Calculations on I2 La1 O2 Pu1 (P4mm, #99) with r²SCAN+rVV10 yield an exfoliation energy of 16.6 meV Å⁻², an energy per atom required to isolate a layer from the bulk of 46 meV per atom and a vacuum level difference between the two sides of the monolayer of 0.23 eV.
With r²SCAN+rVV10, we obtain for Cl2 O5 Sb4 (P21/c, #14) an exfoliation energy of 33.6 meV Å⁻², an energy per atom required to isolate a layer from the bulk of 105 meV per atom and an exfoliation energy without layer relaxation of 42.4 meV Å⁻².
With r²SCAN+rVV10, we obtain for Cu1 Pt1 Sr2 (R3m, #160) an exfoliation energy of 41.5 meV Å⁻², an energy per atom required to isolate a layer from the bulk of 169 meV per atom, a Fermi-level DOS of the isolated layer of 0.54 per eV per atom, a monolayer WF of 2.87 eV and a net magnetic moment of the monolayer of 0.39 μB per formula unit.
Calculations on Se2 Ta1 (P63/mmc, #194) (layer: kind 2 of 2) with r²SCAN+rVV10 yield an exfoliation energy of 24.4 meV Å⁻², an energy per atom required to isolate a layer from the bulk of 85 meV per atom and an IE (monolayer) of 5.69 eV.
Calculations on La1 Ru1 Y1 (I4mm, #107) with r²SCAN+rVV10 yield an exfoliation energy of 94.5 meV Å⁻², an energy per atom required to isolate a layer from the bulk of 373 meV per atom, a Fermi-level DOS of the isolated layer of 0.71 per eV per atom, a vacuum level difference between the two sides of the monolayer of 0.09 eV and a net magnetic moment of the monolayer of 0.50 μB per formula unit.
Calculations on C8H10Cd2N4O10S (P-1, #2) with r²SCAN+rVV10 yield an exfoliation energy of 48.2 meV Å⁻², an energy per atom required to isolate a layer from the bulk of 59 meV per atom, an exfoliation energy without layer relaxation of 59.7 meV Å⁻² and a vacuum level difference between the two sides of the monolayer of 0.26 eV.
With r²SCAN+rVV10, we obtain for Cu1 F11 Pd2 (Ibam, #72) an exfoliation energy of 9.3 meV Å⁻², an energy per atom required to isolate a layer from the bulk of 26 meV per atom, an IE (monolayer) of 9.75 eV, an E_vac − E_CBM (monolayer) of 9.64 eV and a net magnetic moment of the monolayer of 0.00 μB per formula unit.
Calculations on Bi2 Br8 Cs1 Cu1 (P-1, #2) with r²SCAN+rVV10 yield an exfoliation energy of 8.8 meV Å⁻², an energy per atom required to isolate a layer from the bulk of 53 meV per atom and an IE (monolayer) of 6.30 eV.